AlNiSc2 in #123, (110) surface plane, 9.1-Å-thick slab by DFT-HSE06 → calculated band gap 0.00 eV
Pd3RhSc4 in #123, Ni replacing Pd (next to 6 Pd and 8 Sc), 1-in-12 replacement by DFT-HSE06 → density of states within about 0.4 eV of the Fermi level 0.483 states/eV per atom
SrHgPb in Cmc21, La substituting for Sr, 1 in 8 by r²SCAN+SOC (remark: doubtful: it includes the strain energy of another functional's geometry) → substitution energy 0.13 eV
Au2Pd5V in #139, neutral vacancy on the vanadium sublattice, 32-atom simulation cell, with respect to the elemental phases by DFT-HSE06 (remark: doubtful: it includes the strain energy of another functional's geometry) → formation energy 2.18 eV